Simulation summary

CaYSn2 (P4/mmm) / PBEsol+D3(BJ) / elastic constant C33 112.3 GPa / elastic constant C44 41.40 GPa / Poisson's ratio (Hill average) 0.271